formula; space group; system; functional; result
1T-Ta2CS2; P-3m1; -; vdW-DF-cx; net magnetic moment 0.00 μB per atom
NaCa₂SbO; #123; (1 0 1) facet; r2SCAN+rVV10; ionization potential 2.42 eV